Computed values

Formula & Symmetry & Method & Result \\
\hline
rhombohedral gallium selenate & R-3, #148 & r²SCAN & mean Bader charge (Ga) 2.14 e; mean Bader charge (Se) 3.07 e; mean Bader charge (O) -1.12 e \\
monoclinic Ir4Y5Si14 & P2_1/c, #14 & r²SCAN & volume 17.3 Å³ per atom \\
Gd3Sn7 & Cmmm & r²SCAN & reflectance (450 nm) 62 %; reflectance (550 nm) 61 %; reflectance (633 nm) 63 %; reflectance (650 nm) 63 % \\
Rh2Ir2Cu & P-3m1 & r²SCAN & resistivity times mean free path along worst axis 7.46 ×10⁻¹⁶ Ω m² \\